{"compound": "diopside (CaMgSi2O6)", "method": "HSE06", "computed band gap [eV]": 7.0}
{"compound": "SrRh4Ge6", "space_group": "I-42m", "method": "r²SCAN", "formation energy [eV per atom]": -0.6}
{"compound": "orthorhombic cobalt aluminum boride (Co3Al2B2)", "space_group": "Cmmm", "method": "r²SCAN", "density [g/cm³]": 6.21, "energy above competing phases [meV/atom]": 44, "cohesive energy [eV/atom]": 5.15, "states at Fermi level [per eV per atom]": 0.30}
{"compound": "hexagonal zirconium aluminum carbide (Zr4AlC3)", "space_group": "P6_3/mmc", "system": "dilute O impurity", "method": "r²SCAN", "heat of solution of O on C's site [eV]": -5.34, "heat of solution of O on C's site at saturation [eV]": 0.45, "change of volume by one atom of O on C's site [Å³]": -3.1}
{"compound": "MnTiSe4", "space_group": "P2/m", "method": "r2SCAN+U+rVV10", "largest atomic moment [μB]": 3.74, "magnetisation [T]": 0.27, "size of the spin polarisation at Fermi level [%]": 68, "lead of parallel spins over the best other order [meV per magnetic atom]": 20}
{"compound": "tetragonal neptunium gallium germanide (NpGaGe2)", "space_group": "P4/mmm", "method": "r²SCAN", "volume [Å³ per atom]": 19}
{"compound": "cubic intermetallic CaRu4Bi12", "space_group": "Im-3", "method": "r²SCAN", "mean energy of a set of vacancies [eV]": 1.58}
{"compound": "trigonal calcium vanadium oxide (Ca4V2O9)", "space_group": "P-3c1", "method": "r²SCAN", "net magnetic moment [μB per atom]": 0.0}
{"compound": "Ba4SbCl5", "space_group": "Pmn21", "method": "the study of doping limits (r2SCAN, against HSE06's band edges)", "n-type doping limit below the conduction-band bottom [eV]": -0.213}
{"compound": "monoclinic yttrium iridium germanide (Y2IrGe)", "space_group": "P2_1/m", "method": "r²SCAN", "net magnetic moment [μB per atom]": 0.0}
{"compound": "Li3Al2", "space_group": "R-3m", "system": "(01-12) surface", "method": "r²SCAN", "surface energy [J/m²]": 0.9}
{"compound": "FeNi5Al2", "space_group": "Cmmm", "system": "(001) surface", "method": "r²SCAN", "surface energy [J/m²]": 2.4}